Q: What does r2SCAN + Landauer transport give for the fcc Ir(111)/O/fcc Ir(111) junction with 27.8 O atoms per nm² (bottom layer first, close-packed rows kept parallel, leads in twinned orientation) (remark: this method missed its lab check on sharp joins of pure metals; an idealized interface)?
A: The specific resistance is 1.01 fΩ m², the mean electron reflection probability is 65.8 % and the Landauer conductance per area is 0.6487 ×10¹⁵ S/m².

Q: What does CCSD(T)//ωB97X-D3(BJ) give for the gas-phase ligand exchange via proton transfer Al(CH3)2Cl + HN(CH3)2 → Al(N(CH3)2)(CH3)2 + HCl?
A: The reaction enthalpy at 298 K is 70.5 kJ/mol.

Task: estimate the rev-vdW-DF2 result for AlH2(Me-amd) adsorbed on Ru(0001) (Me-amd: N,N'-dimethylacetamidinate) (remark: this method missed its lab check on binding energies; some starts fell apart, so it may be short-lived).
Answer: harmonic free energy of adsorption at 10 Pa (200 °C) -2.27 eV, harmonic free energy of adsorption at 10 Pa (300 °C) -2.00 eV and harmonic free energy of adsorption at 10 Pa (400 °C) -1.73 eV

Task: estimate the B3LYP-D4/C-PCM result for the first transition state in the aqueous cleavage of the Si-Cl bond of Si(OSiH3)3-Cl (a cluster model of SiO2 with leftover Cl) by HF2⁻ (3 further explicit waters, etchant at 1 mol/L, associative path; at this point: Si-F forms).
Answer: Si-Cl distance (bond to the leaving group) 2.137 Å, magnitude of the imaginary frequency 112 cm-1, Si-F distance (forming bond) 2.349 Å and angle between the forming bond and the bond to the leaving group 178 degrees

Task: estimate the PBEsol result for Al-site Si at the commensurate Al3Sc(111)/TiN(111) heterointerface, Ti-terminated on the TiN side (interfacial solute density of one atom per 0.87 nm², 1:4 surface cells in coincidence at 0°, TiN side strained by -3.4% and -3.4%) (remark: the same calculation in r2SCAN missed its lab check; an idealized interface, with no sites tried inside the TiN; the conductor would break within itself first).
Answer: Rice-Wang change in the work of separation per solute atom (negative if embrittling) (solute on the Al3Sc fracture surface) -0.13 eV

Q: What does PBEsol give for polar orthorhombic ZrO2 (space group 29) with cation-site Sc at 6.25% and compensating O vacancies on 1.56% of the O sublattice ((111) film, -2% epitaxial strain, one Zr30Sc2O63 SQS supercell) (remark: not checked against measurements)?
A: The mean static permittivity (at fixed strain) is 24.9, the static permittivity normal to the film (at fixed strain) is 25.6, the mean optical permittivity is 5.46, the static permittivity along the long axis a (at fixed strain) is 21.2, the static permittivity along b (at fixed strain) is 26.0 and the static permittivity along the polar axis c (at fixed strain) is 27.6.

Q: What does optB88-vdW//r2SCAN+rVV10 give for the reaction OH* + ethanedithiol → C2H5S2* + H2O (ethanedithiol = 1,2-ethanedithiol) on SiOCH model surface of methylated a-SiO2 (2.8 Si-CH3/nm², 1.4 OH/nm²) (cell footprint 1.45 nm²) (remark: r2SCAN+rVV10 missed its lab check on barriers; a lower path may exist; one patch of a glass that a learned potential made; the slab may have a lower form)?
A: The activation barrier (from the adsorbed state) is 1.84 eV and the transition-state energy (relative to the separated reactants) is 0.85 eV.

Q: What does r2SCAN give for diffusion of Ga-site B via Ga vacancies in GaN (path: the lowest for long-range travel, charge -3) (remark: a rival form or path lies close; not checked against measurements)?
A: The migration barrier at a hydrostatic volume change of -1.5% is 2.184 eV, the migration barrier at a hydrostatic volume change of +1.5% is 1.944 eV, the migration barrier at -2% biaxial strain in the (001) plane is 2.405 eV, the migration barrier at +2% biaxial strain in the (001) plane is 1.732 eV, the migration barrier at -1% strain under uniaxial stress along [100] in the most favourable orientation is 2.097 eV and the migration barrier at +1% strain under uniaxial stress along [100] in the most favourable orientation is 2.003 eV.

Q: What does PBE0-D3(BJ) give for the gas-phase reaction Ge(OEt)4 → GeH(OEt)3 + MeCHO (remark: not checked against measurements)?
A: The reaction enthalpy at 298 K is 110.6 kJ/mol and the reaction entropy at 298 K and 1 bar is 193 J/(mol K).

Task: estimate the ωB97M-V/SMD//B3LYP-D4 result for the first intermediate in the cleavage of the Ge–Sn bond of the GeSn cluster model GeH3-SnH3 by HF2⁻ in water (3 further explicit waters, etchant at 1 mol/L, direct path with no adduct; at this point: with the bond broken and a new group on the center).
Answer: Ge-Sn Wiberg bond order (bond to the leaving group) 0.14, intrinsic atomic orbital charge on the central Ge 0.69 e, intrinsic atomic orbital charge on the leaving Sn 0.09 e and Ge-F Wiberg bond order (new bond) 0.34

Q: What does ωB97M-V/SMD//B3LYP-D4 with 12 explicit outer waters give for the formation of [Zn(C3H4N2)(OH)(H2O)3]⁺ from [Zn(H2O)6]²⁺ and C3H3N2⁻ with release of 2 H2O in aqueous solution (ligand, in any protonation state: pyrazole) (remark: this method missed its lab check; the method's mean absolute error on like measurements is 1.8 log units)?
A: The log10 of the binding constant at 25 °C is 8.8 and the standard Gibbs energy of reaction at 25 °C is -50.3 kJ/mol.

Q: What does RPBE on rescaled r2SCAN geometries give for a free-standing 0.44 nm diameter [2-1-10] nanowire of Os (#194) (3 atoms per unit cell) (remark: not checked against measurements)?
A: The excess energy over the bulk crystal (0 K) is 2.803 eV/atom and the excess energy per nominal surface area (0 K) is 3.48 J/m².